Simulation summary

[r2SCAN on HSE06 geometries] alpha-aluminum(III) oxide, Si-vacancy pair (Si_Al–V_Al), charge +1, spin 3/2, about C3 symmetry, nucleus: Al with 6 O at 1.84 to 1.99 Å, 1.87 Å from the atom with the most spin, mean of 3 alike (remark: the ground state is unsure): quadrupole coupling eQVzz/h of ²⁷Al = -1.70 MHz, net spin on the atom (in its Voronoi cell) = -0.005 electrons
[DFT-HSE06] wurtzite aluminium nitride, aluminum–nitrogen divacancy (V_Al–V_N), charge -1, spin 1/2, about Cs symmetry, nucleus: Al with 3 N at 1.82 to 1.84 Å, 3.37 Å from the atom with the most spin: quadrupole coupling eQVzz/h of ²⁷Al = 25.8 MHz, field-gradient asymmetry η = 0.14, net spin on the atom (in its Voronoi cell) = 0.177 electrons, net s spin on the atom (in its PAW sphere) = 0.003 electrons, net p spin on the atom (in its PAW sphere) = 0.022 electrons, net d spin on the atom (in its PAW sphere) = 0.007 electrons